First-principles data

We ran transition-state theory on optB88-vdW//r²SCAN+rVV10 on the reaction OH* + Hhfac → hfac* + H2O (Hhfac = hexafluoroacetylacetone (enol)) on amorphous SiO₂ with 4.1 OH/nm² (1.45 nm² supercell, gas pressure 10 Pa) (remark: r2SCAN+rVV10 missed its lab check on sticking probabilities; one patch of a glass that a learned potential made; the slab has a lower form) and found that its E_a(from adsorbed state, 250 °C) in the Arrhenius rate law is 1.11 eV, its log10 k_fwd (k_fwd in s⁻¹, adsorbed reactant) at 250 °C is 0.0, its log10(k_−1/s⁻¹) for the reverse step at 250 °C is 4.1 and its lg of the reactive collision probability at the surface at 250 °C is -9.0.